Simulation summary

wurtzite AlN (P63mc), Sc on Al's site next to Zr on Al's site, charge 0, spin 1/2, about C1 symmetry, nucleus: Al with 4 N at 1.88 to 1.89 Å, 3.2 Å from the atom with the most spin / r2SCAN on HSE06 geometries / quadrupole coupling eQVzz/h of ²⁷Al 1.61 MHz / net spin on the atom (in its Voronoi cell) 0.005 electrons
α-Al2O3, Au_Al, charge +1, spin 1/2, about C1 symmetry, nucleus: Al with 6 O at 1.82 to 2.02 Å, 2.86 Å from the atom with the most spin / DD-PBE0 on HSE06 geometries / quadrupole coupling eQVzz/h of ²⁷Al -2.50 MHz / net spin on the atom (in its Voronoi cell) -0.003 electrons